Simulation summary

Formula, Symmetry, Case, Method, Remark, Result
(101) surface of α-cristobalite SiO2 with a single-silanol density of 4.9 nm⁻², -, "Zr atom (in C9H24N3O3Zr; bonded to 3 N, and to 2 O of the surface) of the adsorbed product of the step O-Zr(NEtMe)3* + O3 → O-Zr(NEtMe)2(NMeCHMe-OOOH)* (earlier: Zr(NEtMe)4 binds at O-H and loses NEtMe as HNEtMe), θ = 0.61 nm⁻²", r2SCAN ΔSCF on r2SCAN+rVV10 geometries, "its lab check passed, but had no case like this; its calibration, in a metal, may not carry over; the product may have lower forms; less sure for a transition metal in a compound", "core-level Zr 3d5/2 binding energy (from the vacuum level of the adsorbate-free surface, calibrated to one measured line) 185.99 eV"
amorphous Al2O3 on amorphous InGaZn4O7, -, added S atom (bonded to 3 O at 1.47 to 1.59 Å; 0.9 Å into the amorphous Al2O3 from the interface) at an O vacancy with added S (charge +6; 0.9 Å into the amorphous Al2O3 from the interface) in a stack, PBEsol ΔSCF on HSE06 geometries, atoms' shifts narrowly missed their lab check; one small model of the interface; includes a wider rearrangement of the stack; an unsure alignment; atoms move off their sites; the passivant doesn't stay bonded at the defect, "core-level S 2p3/2 binding energy (on a scale that puts the mean O 1s line of the amorphous Al2O3 at 531 eV, calibrated to one measured line of each element) 168.56 eV"
clean C54-TiSi2(001), -, "surface Ti atom (bonded to 5 Si, and to 2 C of the adsorbate; level with the adsorbate-free surface's top heavy atom) beside intact adsorbed Mo(CO)6, θ = 0.64 nm⁻²", PBEsol ΔSCF on r2SCAN+rVV10 geometries, "its lab check passed, but had no case like this; the thin slab distorts; the surface is metastable, as it has a lower form; its calibration, in a metal, may not carry over; at best metastable, as a reacted form is lower", "core-level Ti 2p3/2 binding energy (from the Fermi level, calibrated to one measured line) 454.01 eV"
bare Pd(111), -, "ordered monolayer of the carboxylic acid C7H6O2 (R-COOH → RCOO* + ½ H2, R = phenyl), 3.81 molecules per nm², 2 per cell", r2SCAN+rVV10 on rev-vdW-DF2 geometries, not checked against measurements; r2SCAN+rVV10's magnetism here may be an artefact, "reaction energy per molecule (from the uncoated surface and the gas, negative if favourable) -0.79 eV; work function of the uncoated surface 5.35 eV"
BH3* dissociation into BH2* + H* on the Ru(10-15) surface at an acac coverage of 1.8 nm⁻², -, "1.69 nm² cell, acac: acetylacetonate", harmonic transition-state theory on rev-vdW-DF2, "this method missed its lab check on clean surfaces' barriers; the barrier may be too high, as the path starts above the reactants' lowest state", "log10 of the forward rate constant in s⁻¹ (200 °C) 9.9; log10 of the forward rate constant in s⁻¹ (300 °C) 10.5; log10 of the forward rate constant in s⁻¹ (400 °C) 10.9; log10 of the backward rate constant in s⁻¹ (300 °C, per site at unit coverages) 3.4"
O interstitial near the amorphous HfO2/amorphous In2O3 interface, -, "6.8 Å deep in the a-In2O3 layer measured from interface 1, with bonds to 1 In and 2 O when charged +2, and to 4 In when charged -2", HISS, one site in one model; a metastable level in HSE06; the glass itself may hold the carrier; the defect moves or rebonds away from this site; its depth differs with its charge; the same calculation in HSE06 missed its lab check, transition level above valence band of amorphous In2O3 (+2/+1) 2.26 eV
ZnF2(101) surface, -, "reaction Zn* + F* + Sn(acac)2(g) → Zn(acac)* + SnF(acac)(g) at a top Zn atom (originally bonded to 5 F), periodic surface cell, 1.32 nm² in area", r2SCAN+rVV10, not checked against measurements, reaction energy of the ligand's uptake -0.74 eV
"aqueous Si-Si bond cleavage of SiF2-Si by HF2⁻ plus NH4⁺, ten-atom silicon cage capped with H, edge site, as on the (100) face (cluster model)", -, "with 3 extra water molecules treated explicitly, 1 mol L⁻¹ preassembled etchant, via an associative pathway", ωB97M-V/SMD//B3LYP-D4, this method missed its lab check, "Gibbs energy barrier at 25 °C (largest rise from the reactants or any minimum reached first) 47.6 kJ/mol; log10 of the Eyring rate per bond in s⁻¹ (25 °C, 1 mol/L of preassociated etchant) 4.5"
bilayer of BiTeBr (Te-Bi-Br from the bottom) in AbC AcB stacking, -, "atomic planes listed from the bottom, A/B/C for anions and a/b/c for cations", DFT (LDA), not checked against measurements, interlayer spacing between the facing atomic planes 2.931 Å; electrostatic potential step (vacuum above minus below) -1338.8 mV; interlayer shear mode of rigid layers 12.7 cm-1; interlayer breathing mode of rigid layers 24.6 cm-1
cubic GaP, F-43m, "recoiling Ga atom, PKA bonded to 4 P, 144-atom supercell, T = 0 K, recoil about 3° off [-1-1-1] and 68° from the direction to a bonded neighbor, impact parameter 2.1 Å with the P atom 4.0 Å ahead, single trajectory at a PKA energy of 9.95 eV", DFT-r2SCAN, not checked against measurements, energy stored in the relaxed damage 6.43 eV
"amorphous multicomponent oxide with In, Ga and Zn cations in a mole ratio of 1:4:1", -, "Zn atom (bonded to 4 O at 1.94 to 2.06 Å), defect-free quenched configuration #7", r2SCAN with semicore states, such values missed their lab check; a learned potential made the glass, quadrupole coupling C_Q of ⁶⁷Zn -22.2 MHz
"Ge- and Ce-codoped o-Hf0.5Zr0.5O2 (Pca2₁), Ge at 6.25% and Ce at 6.25% of the cation sublattice", -, "fully relaxed, single Hf14Zr14Ge2Ce2O64 SQS", DFT-PBEsol, not checked against measurements, lattice constant a 5.277 Å; lattice constant b 5.050 Å; lattice constant c 5.068 Å
aqueous [Ce(NO3)(OH)(H2O)6]²⁺, -, "distorted capped square antiprismatic, singlet, ligand bound by 2 O; ligand, in any protonation state: nitrate", ωB97M-V/SMD//B3LYP-D4 with no outer waters, -, intrinsic atomic orbital charge on Ce 1.41 e; intrinsic atomic orbital charge on the NO3 ligand -0.57 e; mean intrinsic atomic orbital charge per water ligand 0.22 e; intrinsic atomic orbital charge on the hydroxide ligand -0.13 e; intrinsic atomic orbital charge on the most positive H 0.438 e
fluorinated α-Al2O3(0001) (15.3 bridging F nm⁻²), -, "recoil ejection of O from the surface, kick 25° from the outward normal at a random open azimuth to the O atom with 4 O-Al bonds to the surface, 2.07 Å below the highest atom, 1.37 nm² cell at 0 K, single trajectory after a 20.51 eV recoil", r2SCAN molecular dynamics, -, force pulling the O back (at 4.08 fs) 8.69 eV/Å; force pulling the O back (at 8.01 fs) 13.58 eV/Å; force pulling the O back (at 14.11 fs) 6.97 eV/Å; force pulling the O back (at 23.73 fs) 1.69 eV/Å; force pulling the O back (at 37.56 fs) 0.22 eV/Å; force pulling the O back (at 51.92 fs) 0.44 eV/Å
near-interface N vacancy in HfO2/GaN(0001), -, "0.9 Å into the GaN from interface 2 (N-face (000-1) GaN against HfO2), site bonded to 3 Ga + 1 Hf", DFT-HSE06, one site in one model; a metastable level; this method missed its lab check, transition level above valence band of amorphous HfO2 (0/-1) 3.34 eV; transition level below conduction band of amorphous HfO2 (0/-1) 2.22 eV
surface reaction Al(CH3)3Cl_ads → Al(CH3)2Cl_ads + CH3_ads over Ni(111), -, -, r2SCAN+rVV10//rev-vdW-DF2, this method puts whole depositions too far uphill; a bond is so stretched that an adsorbate may be little more than its pieces; a pose with a barely broken bond is lower, reaction energy (each species adsorbed separately) -0.26 eV